Calculated properties

SnPbSi2Ge4 (Cm) was studied in DFT (PBE), where its mean nearest-neighbour (NN) distance of tin for a coordination number of 4 equals 2.673 Å and its mean nearest-neighbour (NN) distance of lead for a coordination number of 4 equals 2.731 Å.
Within DFT (PBE), InScO3 (C2/m) is found to have a mean nearest-neighbour (NN) distance of scandium for a coordination number of 6 of 2.163 Å.
wurtzite AlAs (P63mc) was studied in PBE0@PBE, where its calculated lowest direct bandgap equals 3.083 eV. In the lab, AlAs (zincblende, F-43m) shows a smallest direct gap of 2.95 eV (300 K).
Within DFT (PBE), CdSiO3 (cadmium metasilicate) (R32) (remark: doubtful) is found to have a hole effective mass (harmonic mean over directions) of 1.329 m_e.
Within DFT-LDA, Sn-site Sb in SnSi3 (P3m1) (1 in 9) (remark: doubtful: it includes the strain energy of another functional's geometry) is found to have a ΔE_sub of 0.46 eV.
A (11-20) slab of GaAlN2 (about 8 Å thick, with In for the outermost Ga) was studied in DFT (PBEsol), where its mean NN distance equals 1.884 Å, its z_max − z_min of the atomic positions equals 6.599 Å and its nearest-neighbor distance between a substituted site and the rest of the film equals 2.070 Å.
Within SevenNet-0 (machine-learned potential), In2TeS (Pmn2_1) is found to have a formation energy of -0.39 eV/atom.
Within GLLB-SC, a two-dimensional structure of As2Se3 (diarsenic triselenide) (C2/m) (1 layer) is found to have a calculated lowest direct bandgap of 1.530 eV. Experimentally, bulk As2Se3 (phase not stated) has a smallest direct gap of 2.0 eV (single crystal, 300 K, optical absorption).
Al (Fm-3m) was studied in DFT (PBE), where its electronic DOS in a window of about ±0.4 eV centered on the Fermi energy equals 0.402 states/eV per atom.
Within r2SCAN meta-GGA, MoIrCuAl6 (I4mm) is found to have an electronic DOS in a window of about ±0.2 eV centered on the Fermi energy of 0.384 states/eV per atom.
Within SevenNet-l3i5 (machine-learned potential), a two-dimensional structure of CdPbSn2Cl8 is found to have a formation energy of -1.08 eV/atom.
PbAs2O6 (P-31m) was studied in DFT (PBE), where its direction-averaged optical dielectric constant equals 4.537, its orientationally averaged refractive index in the long-wavelength limit equals 2.130 and its signed birefringence (n_ε − n_ω) equals -0.017. When it is measured, the refractive index is 2.2 (average index).